Computed values

monoclinic Ti4N4SO [Cm] by AM05 (remark: doubtful: it includes the strain energy of another functional's geometry) -> alloy formation enthalpy from the Cmc21 parent compounds Ti2N2O and Ti2N2S 4.832 meV per atom